Computed values

According to r²SCAN, Cs4BaSr3Sb3AsO12 (space group R3) has a bulk modulus of 31 GPa.

At the GGA-PBEsol level, NaCd12In (space group Fm-3c) shows a bulk modulus of 50 GPa.

According to GGA-PBEsol, LiAg2Ge (space group Fm-3m) has a bulk modulus of 81 GPa.

According to r²SCAN, Ta2Mn3Si (space group P6_3/mmc) has a bulk modulus of 202 GPa.